Mg5 S1 Te4 [Imm2, No. 44] by GGA-PBEsol → transverse speed of sound in a polycrystal 1.886 km/s, elastic Debye temperature 201.4 K
Cs1 H1 Sb1 [C2/m, No. 12] by r2SCAN meta-GGA → transverse speed of sound in a polycrystal 1.146 km/s, elastic Debye temperature 115.5 K
Mg1 Mn1 Ru2 [R$\bar{3}$m, No. 166] by r2SCAN meta-GGA → transverse speed of sound in a polycrystal 2.888 km/s, elastic Debye temperature 401.1 K
Ba6 Mn1 Ni1 [P$\bar{3}$1c, No. 163] by r2SCAN meta-GGA (remark: not the ground state) → transverse speed of sound in a polycrystal 1.265 km/s, elastic Debye temperature 112.7 K
Co5 Fe4 [I4/mmm, No. 139] by GGA-PBEsol → transverse speed of sound in a polycrystal 3.436 km/s, elastic Debye temperature 515.2 K
AsNO [I212121] by r2SCAN meta-GGA → transverse speed of sound in a polycrystal 2.783 km/s, elastic Debye temperature 373.7 K
Na1 Sb1 Te2 [Amm2, No. 38], P1 order with 50% unlike pairs by PET-OMat-S (machine-learned potential) → transverse speed of sound in a polycrystal 1.766 km/s, elastic Debye temperature 182.8 K
Ag1 Ca1 Co1 Si2 [I$\bar{4}$m2, No. 119] by GGA-PBEsol → transverse speed of sound in a polycrystal 3.096 km/s, elastic Debye temperature 403.9 K
Ag1 Co4 Ni3 [P3m1, No. 156] by r2SCAN meta-GGA → transverse speed of sound in a polycrystal 2.811 km/s, elastic Debye temperature 415.4 K
Ag1 In2 Na1 Se4 [Aem2, No. 39] by PET-MAD-S 1.6 (machine-learned potential) → transverse speed of sound in a polycrystal 1.320 km/s, elastic Debye temperature 144.1 K
Ga2Sn4BiAs [P1] by PET-OMat-S (machine-learned potential) → transverse speed of sound in a polycrystal 1.797 km/s, elastic Debye temperature 186.4 K
Ni2BC [Cc] by PET-OMat-S (machine-learned potential) → transverse speed of sound in a polycrystal 2.551 km/s, elastic Debye temperature 420.7 K
Ga1 Ge1 K1 O4 [C2, No. 5] by MACE-MPA-0 (machine-learned potential) → transverse speed of sound in a polycrystal 2.589 km/s, elastic Debye temperature 334.0 K
B1 Ga1 N2 [P3m1, No. 156] by GGA-PBEsol → transverse speed of sound in a polycrystal 5.125 km/s, elastic Debye temperature 829.7 K
Ni3 Pt1 Ta8 [I4/m, No. 87] by EAM (force field) → transverse speed of sound in a polycrystal 1.815 km/s, elastic Debye temperature 241.4 K
Cd2 S1 Se3 Sn1 [Cm, No. 8], Cm order with 50% unlike pairs by PET-OMAD-S (machine-learned potential) → transverse speed of sound in a polycrystal 1.656 km/s, elastic Debye temperature 183.7 K
Co4 Cu1 In3 [P4/mmm, No. 123] by GGA-PBEsol → transverse speed of sound in a polycrystal 2.324 km/s, elastic Debye temperature 325.0 K
Co9 Cu1 Ti1 W1 [R3m, No. 160] by r2SCAN meta-GGA (remark: doubtful) → transverse speed of sound in a polycrystal 2.827 km/s, elastic Debye temperature 420.4 K
In2 Mg1 S1 Se1 Te2 [Pc, No. 7] by MACE-MPA-0+D3(BJ) (machine-learned potential) → transverse speed of sound in a polycrystal 1.696 km/s, elastic Debye temperature 180.4 K
Mn2Co3Si [P63/mmc] by GGA-PBEsol → transverse speed of sound in a polycrystal 3.125 km/s, elastic Debye temperature 463.1 K
Ag1 Cu1 [P2$_1$/m, No. 11] by GGA-PBEsol → transverse speed of sound in a polycrystal 1.661 km/s, elastic Debye temperature 232.0 K
Cs2 Mg1 Si1 [Cmcm, No. 63] by r2SCAN meta-GGA → transverse speed of sound in a polycrystal 1.330 km/s, elastic Debye temperature 127.0 K
Ca1 Ir1 La2 O6 [R$\bar{3}$, No. 148] by GGA-PBEsol → transverse speed of sound in a polycrystal 2.417 km/s, elastic Debye temperature 339.4 K
Al4 B1 Ga1 P6 [P3m1, No. 156] by r2SCAN meta-GGA → transverse speed of sound in a polycrystal 4.513 km/s, elastic Debye temperature 559.2 K